DFT results

## amorphous InGaZnO4 (cooled at 270 K/ps), O atom (bonded to 1 In and 2 Ga; 2.82 Å from the defect) at an O vacancy holding one H (charge +1; as H on metal; the missing O was bonded to 2 In, 1 Ga and 1 Zn; nearest metals Ga at 1.8 Å, Zn at 2.2 Å, In at 2.6 Å, In at 2.8 Å and Ga at 3.3 Å)
r²SCAN results
remark: not checked against measurements; a learned potential made the glass; without the cell's charged background, about 0.2 eV higher per unit of positive charge; with the core hole its sign may differ
initial-state contribution to the O 1s binding energy shift from the average over O atoms in the defect-free film: 0.16 eV
change in the atom's initial-state O 1s binding energy on introducing the defect: -0.02 eV